Computed values

Crystal	Symmetry	System	Theory	Result
PtK₂P₂	Cmcm, #63	gap: HSE06, wavelength: 589, thickness: 500	r2SCAN+rVV10	computed Kane energy at the minimum direct band gap 0.00 eV
Rb₂OTe	P31m, #157	-	r2SCAN	computed Kane energy at the minimum direct band gap 0.57 eV
Sn₁₇In₂	P1, #1	-	r2SCAN+rVV10	computed Kane energy at the minimum direct band gap 1.24 eV
alpha-PdCl₂	-	-	r2SCAN+rVV10	computed Kane energy at the minimum direct band gap 0.03 eV
Nb₂O₅	I4₁/amd, #141	gap: G0W0, wavelength: 589, thickness: 500	r2SCAN	computed Kane energy at the minimum direct band gap 0.00 eV
LiSbO₂	C2/c, #15	-	r2SCAN+rVV10	computed Kane energy at the minimum direct band gap 0.61 eV
Ge₄Te₃I₂	P-3m1, #164	-	r2SCAN+D4	computed Kane energy at the minimum direct band gap 8.75 eV; computed absorption onset offset E_onset − Eg 0.02 eV
Ba4AcSbTe4	I4/mmm	-	r2SCAN+rVV10	computed Kane energy at the minimum direct band gap 1.34 eV